Calculated properties

Q: What does r2SCAN+D3(BJ) give for a Sb substitutional on Ta in TaSnS4 (P21/m) (site fraction 1/4)?
A: The density of states within about 0.4 eV of the Fermi level is 0.242 states/eV per atom.

Q: What does r2SCAN+SOC give for a neutral S vacancy (3-fold site) in Ta4AlS8 (I-4m2) (26 atoms per supercell)?
A: The density of states within about 0.4 eV of the Fermi level is 0.318 states/eV per atom.

Q: What does vdW-DF2 give for a Hf substitutional on Ta in TaW2Mo (P4/mmm) (site fraction 1/8)?
A: The density of states within about 0.4 eV of the Fermi level is 0.462 states/eV per atom.

Task: estimate the SCAN+rVV10 result for a Pd substitutional on Ni (12-fold site) in MgNi3 (P-4m2) (with 5.56% palladium).
Answer: density of states within about 0.4 eV of the Fermi level 1.072 states/eV per atom

Q: What does optB86b-vdW give for a neutral Nb-on-Al antisite defect (site 2 of 2) in D022 niobium trialuminide (I4/mmm) (36 atoms per supercell)?
A: The density of states within about 0.4 eV of the Fermi level is 0.295 states/eV per atom.

Task: estimate the HSE06 hybrid DFT result for In5GaAs2Sb4 (Pm).
Answer: density of states within about 0.4 eV of the Fermi level 0.409 states/eV per atom

Q: What does HSE06 hybrid DFT give for a Ga substitutional on In (7-fold site) in Sr3Au2In7 (C2/m) (site fraction 1/21)?
A: The density of states within about 0.4 eV of the Fermi level is 0.356 states/eV per atom.

Task: estimate the HSE06 hybrid DFT result for a S substitutional on Te (site 1 of 3) in Hf5Te8 (C2/m) (site fraction 1/16).
Answer: density of states within about 0.4 eV of the Fermi level 0.354 states/eV per atom

Task: estimate the HSE06 hybrid DFT result for a neutral Mo vacancy in Ti3MoSi4 (Cmc21) (32 atoms per supercell).
Answer: density of states within about 0.4 eV of the Fermi level 0.356 states/eV per atom

Q: What does MS-B86bl give for Sc3RuPt2 (P4/mmm)?
A: The density of states within about 0.4 eV of the Fermi level is 0.399 states/eV per atom.

Task: estimate the HSE06 hybrid DFT result for a neutral Sc-on-Y antisite (site 1 of 2) in La2Y3ScTe6 (P-1) (36-atom cell).
Answer: density of states within about 0.4 eV of the Fermi level 0.571 states/eV per atom

Q: What does r2SCAN+SOC give for Nb5AlSn2 (I4/mcm)?
A: The density of states within about 0.4 eV of the Fermi level is 0.591 states/eV per atom.

Q: What does DFT (PBEsol) give for La4BiAsSe2 (P2/m)?
A: The density of states within about 0.4 eV of the Fermi level is 0.442 states/eV per atom, the shear modulus (Hill average) is 36.50 GPa, the Young's modulus (Hill average) is 92.87 GPa and the Poisson's ratio (Hill average) is 0.272.

Q: What does WC give for a Ta substitutional on Nb in Nb2Pd9Bi (P4/mmm) (site fraction 1/4)?
A: The density of states within about 0.4 eV of the Fermi level is 0.696 states/eV per atom.

Q: What does rev-vdW-DF2 give for a neutral Ni vacancy in MoPtNi4 (F-43m) (24-atom cell)?
A: The density of states within about 0.4 eV of the Fermi level is 1.038 states/eV per atom.

Task: estimate the r2SCAN meta-GGA result for a Zr substitutional on Ti (3-fold site) in Ti2Mo2S7Te (P3m1) (site fraction 1/8).
Answer: density of states within about 0.4 eV of the Fermi level 0.290 states/eV per atom, spin polarisation near the Fermi level 22.02 %, net spin moment of the cell 2.884 μB and largest spin moment on one atom 0.539 μB